First-principles data

Compound, Symmetry, Theory, "Electrons per atom (filled shells, Eu 5d)", "Band centre from the valence band top (filled shells, Eu 5d) [eV]", "Electrons per atom (filled shells, Eu 4f)", "Band centre from the valence band top (filled shells, Eu 4f) [eV]", "Electrons per atom (filled shells, B 2p)", "Band centre from the valence band top (filled shells, B 2p) [eV]"
Ca4EuO(BO3)3, Cm, r2SCAN, 1.2, -2.87, 6.2, -0.94, 1.1, -4.65